Calculated properties

rev-vdW-DF2 gives HI adsorbed on Mo(110) precovered with 1.7 PhEt per nm² (1.75 nm² cell, PhEt: ethylbenzene) (remark: the search may have missed a lower arrangement of the layer) a sum of net atomic Bader charges over the adsorbate of -0.29 e, an adsorption-induced work function change of 0.03 eV and an upper end of the adsorbate's harmonic vibrational spectrum of 1104 cm⁻¹. rev-vdW-DF2 gives SiHCH3(ads) on the mixed Mo–Si termination of tetragonal MoSi2(110) a sum of net atomic Bader charges over the adsorbate of -0.24 e, a ΔΦ_ads at an area of 1.25 nm² per adsorbate of -0.29 eV and an upper end of the adsorbate's harmonic vibrational spectrum of 3042 cm⁻¹. r2SCAN+rVV10 predicts that atomic N adsorbed on Ge(111), with one Cl on each top Ge atom (coverage 0.80 per nm²) (remark: a bond of the surface opens) has an adsorbate charge state from Bader charge analysis (net charge, electron gain negative) of -1.53 e, an adsorption-induced vacuum level shift of -0.04 eV and a magnitude of the net Hirshfeld spin moment on the adsorbate of 0.12 μ_B. r2SCAN+rVV10 gives W(CO)6 on C-type (bixbyite) In2O3(111) after fluorination to 3.4 bridging F per square nanometre (molecular adsorption, coverage 0.56 nm⁻²) an adsorbate charge state from Bader charge analysis (net charge, electron gain negative) of -0.01 e and an adsorption-induced vacuum level shift of -0.38 eV. rev-vdW-DF2 gives CH2CH(CH2)NH adsorbed on the (100) facet of NiAl with Al as the terminating layer a sum of net atomic Bader charges over the adsorbate of -2.27 e, a ΔΦ_ads at an area of 1.0 nm² per adsorbate of -0.30 eV and an upper end of the adsorbate's harmonic vibrational spectrum of 3337 cm⁻¹. r2SCAN+rVV10 predicts that CO on the GaN(0001) surface with three Cl atoms per four top-layer Ga (molecular adsorption, coverage 0.95 nm⁻²) (remark: distant slab atoms move, so it may depend on the cell's size; the slab has an unscreened polarization field) has an adsorbate charge state from Bader charge analysis (net charge, electron gain negative) of 0.02 e and an adsorption-induced vacuum level shift of 0.10 eV. rev-vdW-DF2 gives Ni(CH2CHCH2)Cp adsorbed on Ni/Si-terminated NiSi(111) precovered with 2.6 H per nm² (A = 1.16 nm²) a sum of net atomic Bader charges over the adsorbate of -0.63 e, an adsorption-induced work function change of -0.80 eV and an upper end of the adsorbate's harmonic vibrational spectrum of 3154 cm⁻¹. r2SCAN+rVV10 gives CO2 adsorbed at a hydroxylated β-Ga2O3(010) surface with 5.8 singly coordinated and 5.8 bridging OH per nm² (molecular adsorption, coverage 0.73 nm⁻²) an adsorbate charge state from Bader charge analysis (net charge, electron gain negative) of -0.02 e and an adsorption-induced vacuum level shift of 0.00 eV. r2SCAN+rVV10 gives MgCp2 adsorbed on chlorinated rutile TiO2(110), with 2.6 terminal Cl and 2.6 bridging Cl per nm² (molecular adsorption, coverage 0.87 nm⁻²) an adsorbate charge state from Bader charge analysis (net charge, electron gain negative) of 0.14 e and an adsorption-induced vacuum level shift of -0.68 eV. rev-vdW-DF2 predicts that HCOO adsorbed on the (111) face of iridium with an existing adlayer of 1.9 EtCp/nm² (A = 1.61 nm²) has a sum of net atomic Bader charges over the adsorbate of -0.57 e, an adsorption-induced work function change of 0.03 eV and an upper end of the adsorbate's harmonic vibrational spectrum of 2919 cm⁻¹. rev-vdW-DF2 predicts that CH3O on Rh(111) in the presence of preadsorbed acac (1.9 ligands/nm²) (1.57 nm² cell, acac: acetylacetonate) has a sum of net atomic Bader charges over the adsorbate of -0.42 e, an adsorption-induced work function change of -0.18 eV and an upper end of the adsorbate's harmonic vibrational spectrum of 2998 cm⁻¹. rev-vdW-DF2 predicts that CH2CCHC(CH2)O adsorbed on Al/Ru-terminated RuAl(110) has a sum of net atomic Bader charges over the adsorbate of -1.59 e, a ΔΦ_ads at an area of 1.01 nm² per adsorbate of -0.42 eV and an upper end of the adsorbate's harmonic vibrational spectrum of 3083 cm⁻¹. rev-vdW-DF2 gives adsorbed H on Cl-precovered (6.3 nm⁻²) Si-terminated RhSi(011) of MnP type (cell axes ordered b < a < c) (A = 1.58 nm²) a sum of net atomic Bader charges over the adsorbate of -0.04 e, an adsorption-induced work function change of -0.01 eV and an upper end of the adsorbate's harmonic vibrational spectrum of 1955 cm⁻¹. r2SCAN+rVV10 gives atomic N adsorbed on Pt(111), with a quarter layer of O in fcc hollows (2×2) (coverage of 0.94 × 10¹⁴ cm⁻²) (remark: the program warned about an electronic state; a lower site may have been missed; at best metastable, as a reacted form is lower in r2SCAN+rVV10; a bond of the surface opens) an adsorbate charge state from Bader charge analysis (net charge, electron gain negative) of 0.01 e, a work function change upon adsorption of 0.01 eV and a magnitude of the net Hirshfeld spin moment on the adsorbate of 0.00 μ_B. r2SCAN+rVV10 predicts that SiMe4 adsorbed on bare InP(110) (molecular adsorption, coverage 0.68 nm⁻²) has an adsorbate charge state from Bader charge analysis (net charge, electron gain negative) of -0.01 e and an adsorption-induced vacuum level shift of -0.36 eV. r2SCAN+rVV10 gives SiMe3(NHSiMe3) adsorbed on fluorinated rutile SnO2(110), with 4.7 terminal F and 4.7 bridging F per nm² (molecular adsorption, coverage 0.78 nm⁻²) (remark: the gap nearly closes, so it's sensitive to the cell and method) an adsorbate charge state from Bader charge analysis (net charge, electron gain negative) of 0.57 e, an adsorption-induced vacuum level shift of -2.07 eV and a magnitude of the net Hirshfeld spin moment on the adsorbate of 0.54 μ_B. rev-vdW-DF2 predicts that adsorbed SiH3Cl on the Si-terminated (111) surface of C54-phase TiSi2 at a C6H6 precoverage of 1.7 nm⁻² (A = 1.82 nm²) (remark: a pose with a barely broken bond is lower; an adsorbed state may be short-lived) has a sum of net atomic Bader charges over the adsorbate of -0.38 e, an adsorption-induced work function change of 0.27 eV and an upper end of the adsorbate's harmonic vibrational spectrum of 2100 cm⁻¹. r2SCAN+rVV10 gives NH2 adsorbed on bare β-Si3N4(10-10) (coverage 0.76 per nm², intact) (remark: a bond of the surface opens) an adsorbate charge state from Bader charge analysis (net charge, electron gain negative) of -0.78 e, an adsorption-induced vacuum level shift of -0.71 eV and a magnitude of the net Hirshfeld spin moment on the adsorbate of 0.00 μ_B. rev-vdW-DF2 predicts that CoCp2 adsorbed on Co/Si-terminated CoSi(100) precovered with 6.4 Cl per nm² (1.56 nm² cell) (remark: includes a transfer of charge that depends on the cell, and is probably overstated) has a sum of net atomic Bader charges over the adsorbate of 0.88 e, an adsorption-induced work function change of -2.33 eV and an upper end of the adsorbate's harmonic vibrational spectrum of 3171 cm⁻¹. rev-vdW-DF2 predicts that SiH3 on the Ni-terminated (100) surface of δ-Ni2Si (axes b < a < c) bearing 2.9 CH2CHCH2 species per nm² (A = 1.05 nm²) (remark: the layer rearranges into a higher form than its reference, and a lower one may exist) has a sum of net atomic Bader charges over the adsorbate of 0.06 e, an adsorption-induced work function change of 0.06 eV and an upper end of the adsorbate's harmonic vibrational spectrum of 2107 cm⁻¹. rev-vdW-DF2 predicts that SiH2CH3 adsorbed on silicon-terminated PtSi(011) (lattice axes b < a < c) with a precoverage of 6.3 Cl per nm² (A = 1.58 nm²) (remark: the surface itself rearranges) has a sum of net atomic Bader charges over the adsorbate of 0.41 e, an adsorption-induced work function change of -0.07 eV and an upper end of the adsorbate's harmonic vibrational spectrum of 3048 cm⁻¹. rev-vdW-DF2 gives CoCl on CoSi2(111) with Si termination and an H precoverage of 10.8 per nm² (A = 1.12 nm²) a sum of net atomic Bader charges over the adsorbate of -0.55 e, an adsorption-induced work function change of 0.17 eV and an upper end of the adsorbate's harmonic vibrational spectrum of 303 cm⁻¹. rev-vdW-DF2 gives CH3CH(CH2)CH3 adsorbed on the (10-11) facet of Ni2Al3 with Al as the terminating layer a sum of net atomic Bader charges over the adsorbate of -0.79 e, a ΔΦ_ads at an area of 1.21 nm² per adsorbate of -0.11 eV and an upper end of the adsorbate's harmonic vibrational spectrum of 2994 cm⁻¹. r2SCAN+rVV10 gives GaMe3 adsorbed on GaAs(110), with one OH on each top Ga and one H on each top As (molecular adsorption, coverage 0.74 nm⁻²) (remark: the surface is metastable, as it has a lower form; at best metastable, as a reacted form is lower in r2SCAN+rVV10) an adsorbate charge state from Bader charge analysis (net charge, electron gain negative) of -0.06 e and an adsorption-induced vacuum level shift of 0.32 eV.